First-principles data

| Crystal | Symmetry | Functional | CBM effective mass [mₑ] |
|---|---|---|---|
| C6Li2N6RuZn | Fm-3m | DFT-LDA | 0.85 |
| AgCd2GaSe4 | I-42m | r²SCAN | 0.10 |